Calculated properties

GeC7 (P-43m) was studied in OFR2 (remark: doubtful: it includes the strain energy of another functional's geometry), where its formation energy equals 0.66 eV per atom.

In4N3P (Pm) was studied in r2SCAN meta-GGA, where its volume equals 17.8 Å3/atom.